Calculated properties

Within LAK, LuScV₂O₈ (space group I4̄, tetragonal) (remark: doubtful: it includes the strain energy of another functional's geometry) is found to have a formation energy of -3.3 eV/atom. Within PBEsol, the (110) face of Ni₄Cu (space group I4/m, tetragonal) (7.8 Å film) is found to have a surface energy of 2.9 J/m2. A neutral Zn-on-Sn antisite defect in La₂Zn₅Sn (space group P2₁/m, monoclinic) (32-atom cell, from the pure elements) was studied in OFR2 (remark: doubtful: it includes the strain energy of another functional's geometry), where its formation energy equals 1.3 eV. Within HSE06, a neutral B interstitial in MgZrPd (space group P31m, trigonal) (27-atom cell, from the pure elements) (remark: doubtful: it includes the strain energy of another functional's geometry) is found to have a formation energy of -0.1 eV. Within HSE06, In2Ga5Sb7 (space group P1) is found to have a calculated widest gap near the Fermi level of 0.526 eV and a calculated gap between filled and empty levels of 0.526 eV. In₂PAs (space group P4/mmm, tetragonal) was studied in HSE06, where its calculated band gap equals 0.0 eV. Cu substituting for Ag in AgCNS (space group Pnnm, orthorhombic) (1 in 8) was studied in PBEsol, where its substitution energy equals -0.3 eV. Os substituting for Ru in PdRuF₆ (space group R3̄, rhombohedral) (1 in 4) was studied in PBEsol (remark: doubtful: the cells may be in different spin or electronic states, so their differences needn't come from the stated change), where its density of states within about 0.4 eV of the Fermi level equals 0.655 states/eV per atom, its spin polarisation near the Fermi level equals -26.06 % and its net spin moment of the cell equals 6.041 μB. Within r2SCAN, MgZnSe₂ (space group Cm, monoclinic) is found to have a lattice constant a of 21.45 Å, a lattice constant b of 4.099 Å and a lattice constant c of 6.685 Å. Within HSE06, neutral interstitial N in ScAl₅N₆ (space group P3m1, trigonal) (48-atom cell, from the pure elements) is found to have a formation energy of 3.7 eV. Ti₃MoN₄ (space group C2/m, monoclinic) was studied in PBEsol, where its volume equals 9 Å³/atom. The (101) face of BaCaPb (space group P4/nmm, tetragonal) (8.9 Å film) was studied in rev-vdW-DF2, where its surface energy equals 0.8 J/m2. Within HSE06, K₉Ba₉Sb₈Te (space group R3m, rhombohedral) (far pair) (remark: doubtful: it includes the strain energy of another functional's geometry) is found to have an interaction energy of the pair (negative for attraction) of 0.050 eV. A neutral missing Nb atom (site 2 of 3) in Zr₂Nb₅C₃ (space group R3̄m, rhombohedral) (40-atom cell, from the pure elements) was studied in MACE-MPA-0 (machine-learned potential), where its formation energy equals 3.6 eV. Within LDA+U, Ca₂Ti₃PbO₁₀ (space group P1̄, triclinic) is found to have a mean electron effective mass of 1.14 m_e. The (112̄0) face of RbNaTlBi (space group R3m, rhombohedral) (10.6 Å film) was studied in r2SCAN, where its electron affinity equals 2.2 eV. Neutral interstitial Rh in CdRhF₆ (space group R3̄, rhombohedral) (32-atom cell) was studied in r2SCAN, where its net spin moment of the cell equals 0.967 μB and its largest spin moment on one atom equals 0.542 μB. Within PBEsol, W substituting for Ti (next to 4 Co, 4 Ru and 6 Ti) in Ti₃RuCoCu (space group P4mm, tetragonal) (1 in 12) is found to have a lattice constant a of 3.015 Å, a lattice constant c of 8.975 Å, a mean distance from the doped site to its 14 nearest neighbours of 2.790 Å and a change in volume per atom of 0.085 %. Within r2SCAN, N substituting for Se (site 1 of 2) in 4Hb-TaSe₂ (space group P6₃/mmc, hexagonal) (1 in 24) is found to have a density of states within about 0.4 eV of the Fermi level of 0.534 states/eV per atom. Within vdW-DF-C09, the (010) face of LiC₂HO₂ (space group P1̄, triclinic) (9.4 Å film) is found to have an electron affinity of 3.7 eV. A (110) film of Cr4Al (about 9 Å thick ({310} on the underlying cubic axes), with V for the outermost Cr) was studied in SOGGA, where its work function equals 3.8 eV. The (112̄0) face of LaScNi₂Ga₂ (space group P3̄m1, trigonal) (8.5 Å film) was studied in HSE06, where its calculated band gap equals 0.0 eV. Within optB88-vdW, K substituting for La (7-fold site) in La₄Ni₃Pb₄ (space group R3, rhombohedral) (1 in 12) is found to have a density of states within about 0.4 eV of the Fermi level of 0.731 states/eV per atom. The (001) surface of HfNb2Ge (space group Cmcm) (4.1 Å film) was studied in r2SCAN, where its density of states within about 0.2 eV of the Fermi level equals 1.023 states/eV per atom.